formula, space group, case, method, result
InCdSbTe, "Pca2₁, no. 29", "temperature: 600, bands: hse06, carriers: holes, doping: 19", "AMSET without the carriers' screening of phonons (r²SCAN's bands fitted to HSE06's, with spin-orbit coupling)", μ_p at 600 K from AMSET 39 cm²/Vs; hole drift mobility along the second-best axis at T = 600 K from AMSET 38 cm²/Vs; polar optical phonon (POP) fraction of intrinsic hole scattering at 600 K 92 %; Fröhlich scattering rate for holes in the pristine material at 600 K 69.7 per ps; hole drift mobility μ computed using AMSET at a carrier density of 10¹⁹ cm⁻³ and 600 K 33 cm²/Vs; electrical conductivity σ computed with AMSET for 10¹⁹ cm⁻³ hole doping at 600 K 52 S/cm
Cu2ZnSnS4, Pmn21, "temperature: 600, bands: hse06, carriers: holes, doping: 19", "AMSET without the carriers' screening of phonons (r²SCAN's bands fitted to HSE06's, with spin-orbit coupling)", μ_p at 600 K from AMSET 18 cm²/Vs; hole drift mobility along the second-best axis at T = 600 K from AMSET 13 cm²/Vs; polar optical phonon (POP) fraction of intrinsic hole scattering at 600 K 93 %; Fröhlich scattering rate for holes in the pristine material at 600 K 84.2 per ps; hole drift mobility μ computed using AMSET at a carrier density of 10¹⁹ cm⁻³ and 600 K 14 cm²/Vs; electrical conductivity σ computed with AMSET for 10¹⁹ cm⁻³ hole doping at 600 K 22 S/cm
Te2Se3Br, P-1, -, "AMSET without the carriers' screening of phonons (r²SCAN's bands fitted to HSE06's, with spin-orbit coupling)", "μ_p at 600 K from AMSET 4 cm²/Vs; AMSET power factor S²σ at optimal hole doping at 600 K 4.4 μW/(cm K²); AMSET-predicted Seebeck coefficient α at n_h = 10¹⁹ cm⁻³ and T = 600 K 463 μV/K; dimensionless figure of merit at 600 K, optimized over hole concentration, for an assumed phonon thermal conductivity 0.24; hole drift mobility along the second-best axis at T = 600 K from AMSET 3 cm²/Vs; Fröhlich scattering rate for holes in the pristine material at 600 K 439.8 per ps"
ordered Hg₀.₂₅Zn₀.₇₅Se, "Pmn2₁, no. 31", -, "AMSET without the carriers' screening of phonons (r²SCAN's bands fitted to HSE06's, with spin-orbit coupling)", "μ_p at 600 K from AMSET 9 cm²/Vs; AMSET power factor S²σ at optimal hole doping at 600 K 6.7 μW/(cm K²); AMSET-predicted Seebeck coefficient α at n_h = 10¹⁹ cm⁻³ and T = 600 K 392 μV/K; dimensionless figure of merit at 600 K, optimized over hole concentration, for an assumed phonon thermal conductivity 0.30; hole drift mobility along the second-best axis at T = 600 K from AMSET 9 cm²/Vs; Fröhlich scattering rate for holes in the pristine material at 600 K 208.7 per ps"
AlZn₂CuTe₄, "I4̄2m, no. 121", -, "AMSET without the carriers' screening of phonons (r²SCAN's bands fitted to HSE06's, with spin-orbit coupling)", "μ_p at 600 K from AMSET 43 cm²/Vs; AMSET power factor S²σ at optimal hole doping at 600 K 17.3 μW/(cm K²); AMSET-predicted Seebeck coefficient α at n_h = 10¹⁹ cm⁻³ and T = 600 K 370 μV/K; dimensionless figure of merit at 600 K, optimized over hole concentration, for an assumed phonon thermal conductivity 0.65; hole drift mobility along the second-best axis at T = 600 K from AMSET 43 cm²/Vs; Fröhlich scattering rate for holes in the pristine material at 600 K 71.3 per ps"
CuBS2, I-42d, "temperature: 600, carriers: holes, doping: 19", "AMSET, without screening, in r²SCAN with spin-orbit coupling", μ_p at 600 K from AMSET 21 cm²/Vs; AMSET-predicted Seebeck coefficient α at n_h = 10¹⁹ cm⁻³ and T = 600 K 553 μV/K; AMSET power factor S²σ at optimal hole doping at 600 K 34.1 μW/(cm K²)
antiperovskite Mg₃AsN, -, -, "AMSET without the carriers' screening of phonons (r²SCAN's bands fitted to HSE06's, with spin-orbit coupling)", "μ_p at 600 K from AMSET 14 cm²/Vs; AMSET power factor S²σ at optimal hole doping at 600 K 7.1 μW/(cm K²); AMSET-predicted Seebeck coefficient α at n_h = 10¹⁹ cm⁻³ and T = 600 K 344 μV/K; dimensionless figure of merit at 600 K, optimized over hole concentration, for an assumed phonon thermal conductivity 0.27; hole drift mobility along the second-best axis at T = 600 K from AMSET 14 cm²/Vs; Fröhlich scattering rate for holes in the pristine material at 600 K 194.4 per ps"
BaSiP₂, "I4̄2d, no. 122", "temperature: 600, bands: hse06, carriers: holes, doping: 19", "AMSET without the carriers' screening of phonons (r²SCAN's bands fitted to HSE06's, with spin-orbit coupling)", μ_p at 600 K from AMSET 17 cm²/Vs; hole drift mobility along the second-best axis at T = 600 K from AMSET 12 cm²/Vs; polar optical phonon (POP) fraction of intrinsic hole scattering at 600 K 97 %; Fröhlich scattering rate for holes in the pristine material at 600 K 151.1 per ps; hole drift mobility μ computed using AMSET at a carrier density of 10¹⁹ cm⁻³ and 600 K 15 cm²/Vs; electrical conductivity σ computed with AMSET for 10¹⁹ cm⁻³ hole doping at 600 K 25 S/cm
ordered Mg₀.₄Hg₀.₂Zn₀.₄Se, "Cmc2₁, no. 36", "temperature: 600, bands: hse06, carriers: holes, doping: 19", "AMSET without the carriers' screening of phonons (r²SCAN's bands fitted to HSE06's, with spin-orbit coupling)", μ_p at 600 K from AMSET 5 cm²/Vs; hole drift mobility along the second-best axis at T = 600 K from AMSET 6 cm²/Vs; polar optical phonon (POP) fraction of intrinsic hole scattering at 600 K 96 %; Fröhlich scattering rate for holes in the pristine material at 600 K 276.3 per ps; hole drift mobility μ computed using AMSET at a carrier density of 10¹⁹ cm⁻³ and 600 K 4 cm²/Vs; electrical conductivity σ computed with AMSET for 10¹⁹ cm⁻³ hole doping at 600 K 7 S/cm
Sr3Ir(CN)3, P63/m, -, "AMSET without the carriers' screening of phonons (r²SCAN's bands fitted to HSE06's, with spin-orbit coupling)", "μ_p at 600 K from AMSET 0.0 cm²/Vs; AMSET power factor S²σ at optimal hole doping at 600 K 1.9 μW/(cm K²); AMSET-predicted Seebeck coefficient α at n_h = 10¹⁹ cm⁻³ and T = 600 K 606 μV/K; dimensionless figure of merit at 600 K, optimized over hole concentration, for an assumed phonon thermal conductivity 0.11; hole drift mobility along the second-best axis at T = 600 K from AMSET 0.0 cm²/Vs; Fröhlich scattering rate for holes in the pristine material at 600 K 999.7 per ps"
InBi₃S₆, "R3m, no. 160", -, "AMSET without the carriers' screening of phonons (r²SCAN's bands fitted to HSE06's, with spin-orbit coupling)", "μ_p at 600 K from AMSET 7 cm²/Vs; AMSET power factor S²σ at optimal hole doping at 600 K 2.1 μW/(cm K²); AMSET-predicted Seebeck coefficient α at n_h = 10¹⁹ cm⁻³ and T = 600 K 333 μV/K; dimensionless figure of merit at 600 K, optimized over hole concentration, for an assumed phonon thermal conductivity 0.12; hole drift mobility along the second-best axis at T = 600 K from AMSET 8 cm²/Vs; Fröhlich scattering rate for holes in the pristine material at 600 K 229.2 per ps"
ordered InSb₀.₅P₀.₅, "I4̄2d, no. 122", -, "AMSET without the carriers' screening of phonons (r²SCAN's bands fitted to HSE06's, with spin-orbit coupling)", "μ_p at 600 K from AMSET 93 cm²/Vs; AMSET power factor S²σ at optimal hole doping at 600 K 29.6 μW/(cm K²); AMSET-predicted Seebeck coefficient α at n_h = 10¹⁹ cm⁻³ and T = 600 K 345 μV/K; dimensionless figure of merit at 600 K, optimized over hole concentration, for an assumed phonon thermal conductivity 0.86; hole drift mobility along the second-best axis at T = 600 K from AMSET 87 cm²/Vs; Fröhlich scattering rate for holes in the pristine material at 600 K 37.0 per ps"
wurtz-stannite CdCu₂SiSe₄, -, -, "AMSET without the carriers' screening of phonons (r²SCAN's bands fitted to HSE06's, with spin-orbit coupling)", "μ_p at 600 K from AMSET 14 cm²/Vs; AMSET power factor S²σ at optimal hole doping at 600 K 11.1 μW/(cm K²); AMSET-predicted Seebeck coefficient α at n_h = 10¹⁹ cm⁻³ and T = 600 K 405 μV/K; dimensionless figure of merit at 600 K, optimized over hole concentration, for an assumed phonon thermal conductivity 0.42; hole drift mobility along the second-best axis at T = 600 K from AMSET 10 cm²/Vs; Fröhlich scattering rate for holes in the pristine material at 600 K 128.5 per ps"
MgB₄ (magnesium tetraboride), "Pnma, no. 62", -, "AMSET without the carriers' screening of phonons (r²SCAN's bands fitted to HSE06's, with spin-orbit coupling)", "μ_p at 600 K from AMSET 61 cm²/Vs; AMSET power factor S²σ at optimal hole doping at 600 K 7.4 μW/(cm K²); AMSET-predicted Seebeck coefficient α at n_h = 10¹⁹ cm⁻³ and T = 600 K 253 μV/K; dimensionless figure of merit at 600 K, optimized over hole concentration, for an assumed phonon thermal conductivity 0.33; hole drift mobility along the second-best axis at T = 600 K from AMSET 34 cm²/Vs; Fröhlich scattering rate for holes in the pristine material at 600 K 97.0 per ps"
GaCl₂ (gallium dichloride), "Pnna, no. 52", -, "AMSET without the carriers' screening of phonons (r²SCAN's bands fitted to HSE06's, with spin-orbit coupling)", "μ_p at 600 K from AMSET 0.0 cm²/Vs; AMSET power factor S²σ at optimal hole doping at 600 K 0.4 μW/(cm K²); AMSET-predicted Seebeck coefficient α at n_h = 10¹⁹ cm⁻³ and T = 600 K 541 μV/K; dimensionless figure of merit at 600 K, optimized over hole concentration, for an assumed phonon thermal conductivity 0.02; hole drift mobility along the second-best axis at T = 600 K from AMSET 0.0 cm²/Vs; Fröhlich scattering rate for holes in the pristine material at 600 K 2553.4 per ps"
Al₂S₃ (aluminum sulfide), "R3̄c, no. 167", -, "AMSET without the carriers' screening of phonons (r²SCAN's bands fitted to HSE06's, with spin-orbit coupling)", "μ_p at 600 K from AMSET 9 cm²/Vs; AMSET power factor S²σ at optimal hole doping at 600 K 11.5 μW/(cm K²); AMSET-predicted Seebeck coefficient α at n_h = 10¹⁹ cm⁻³ and T = 600 K 471 μV/K; dimensionless figure of merit at 600 K, optimized over hole concentration, for an assumed phonon thermal conductivity 0.49; hole drift mobility along the second-best axis at T = 600 K from AMSET 9 cm²/Vs; Fröhlich scattering rate for holes in the pristine material at 600 K 182.6 per ps"
AlCuSeS, "Cc, no. 9", "temperature: 600, bands: hse06, carriers: holes, doping: 19", "AMSET without the carriers' screening of phonons (r²SCAN's bands fitted to HSE06's, with spin-orbit coupling)", μ_p at 600 K from AMSET 16 cm²/Vs; hole drift mobility along the second-best axis at T = 600 K from AMSET 12 cm²/Vs; polar optical phonon (POP) fraction of intrinsic hole scattering at 600 K 97 %; Fröhlich scattering rate for holes in the pristine material at 600 K 104.5 per ps; hole drift mobility μ computed using AMSET at a carrier density of 10¹⁹ cm⁻³ and 600 K 10 cm²/Vs; electrical conductivity σ computed with AMSET for 10¹⁹ cm⁻³ hole doping at 600 K 17 S/cm
Al2SiTe, I-42d, -, "AMSET without the carriers' screening of phonons (r²SCAN's bands fitted to HSE06's, with spin-orbit coupling)", "μ_p at 600 K from AMSET 63 cm²/Vs; AMSET power factor S²σ at optimal hole doping at 600 K 32.4 μW/(cm K²); AMSET-predicted Seebeck coefficient α at n_h = 10¹⁹ cm⁻³ and T = 600 K 387 μV/K; dimensionless figure of merit at 600 K, optimized over hole concentration, for an assumed phonon thermal conductivity 0.88; hole drift mobility along the second-best axis at T = 600 K from AMSET 67 cm²/Vs; Fröhlich scattering rate for holes in the pristine material at 600 K 44.2 per ps"
β-InSe, P63/mmc, -, "AMSET without the carriers' screening of phonons (r²SCAN's bands fitted to HSE06's, with spin-orbit coupling)", "μ_p at 600 K from AMSET 39 cm²/Vs; AMSET power factor S²σ at optimal hole doping at 600 K 7.9 μW/(cm K²); AMSET-predicted Seebeck coefficient α at n_h = 10¹⁹ cm⁻³ and T = 600 K 324 μV/K; dimensionless figure of merit at 600 K, optimized over hole concentration, for an assumed phonon thermal conductivity 0.39; hole drift mobility along the second-best axis at T = 600 K from AMSET 10 cm²/Vs; Fröhlich scattering rate for holes in the pristine material at 600 K 115.0 per ps"
InAgBa₂O₄, "P4/mmm, no. 123", -, "AMSET without the carriers' screening of phonons (r²SCAN's bands fitted to HSE06's, with spin-orbit coupling)", "μ_p at 600 K from AMSET 5 cm²/Vs; AMSET power factor S²σ at optimal hole doping at 600 K 2.2 μW/(cm K²); AMSET-predicted Seebeck coefficient α at n_h = 10¹⁹ cm⁻³ and T = 600 K 357 μV/K; dimensionless figure of merit at 600 K, optimized over hole concentration, for an assumed phonon thermal conductivity 0.12; hole drift mobility along the second-best axis at T = 600 K from AMSET 8 cm²/Vs; Fröhlich scattering rate for holes in the pristine material at 600 K 487.3 per ps"
ScNbNi2Sn2, R3m, -, "AMSET without the carriers' screening of phonons (r²SCAN's bands fitted to HSE06's, with spin-orbit coupling)", "μ_p at 600 K from AMSET 27 cm²/Vs; AMSET power factor S²σ at optimal hole doping at 600 K 55.8 μW/(cm K²); AMSET-predicted Seebeck coefficient α at n_h = 10¹⁹ cm⁻³ and T = 600 K 485 μV/K; dimensionless figure of merit at 600 K, optimized over hole concentration, for an assumed phonon thermal conductivity 1.41; hole drift mobility along the second-best axis at T = 600 K from AMSET 40 cm²/Vs; Fröhlich scattering rate for holes in the pristine material at 600 K 42.1 per ps"
HgCd4Te5, R3m, -, "AMSET without the carriers' screening of phonons (r²SCAN's bands fitted to HSE06's, with spin-orbit coupling)", "μ_p at 600 K from AMSET 24 cm²/Vs; AMSET power factor S²σ at optimal hole doping at 600 K 5.5 μW/(cm K²); AMSET-predicted Seebeck coefficient α at n_h = 10¹⁹ cm⁻³ and T = 600 K 321 μV/K; dimensionless figure of merit at 600 K, optimized over hole concentration, for an assumed phonon thermal conductivity 0.28; hole drift mobility along the second-best axis at T = 600 K from AMSET 31 cm²/Vs; Fröhlich scattering rate for holes in the pristine material at 600 K 124.1 per ps"
TiKPSe₅, "C2/m, no. 12", -, "AMSET without the carriers' screening of phonons (r²SCAN's bands fitted to HSE06's, with spin-orbit coupling)", "μ_p at 600 K from AMSET 1 cm²/Vs; AMSET power factor S²σ at optimal hole doping at 600 K 2.9 μW/(cm K²); AMSET-predicted Seebeck coefficient α at n_h = 10¹⁹ cm⁻³ and T = 600 K 515 μV/K; dimensionless figure of merit at 600 K, optimized over hole concentration, for an assumed phonon thermal conductivity 0.16; hole drift mobility along the second-best axis at T = 600 K from AMSET 1 cm²/Vs; Fröhlich scattering rate for holes in the pristine material at 600 K 495.9 per ps"
Tl₂P₂S₆, "Immm, no. 71", -, "AMSET without the carriers' screening of phonons (r²SCAN's bands fitted to HSE06's, with spin-orbit coupling)", "μ_p at 600 K from AMSET 1 cm²/Vs; AMSET power factor S²σ at optimal hole doping at 600 K 3.2 μW/(cm K²); AMSET-predicted Seebeck coefficient α at n_h = 10¹⁹ cm⁻³ and T = 600 K 554 μV/K; dimensionless figure of merit at 600 K, optimized over hole concentration, for an assumed phonon thermal conductivity 0.18; hole drift mobility along the second-best axis at T = 600 K from AMSET 0.0 cm²/Vs; Fröhlich scattering rate for holes in the pristine material at 600 K 979.4 per ps"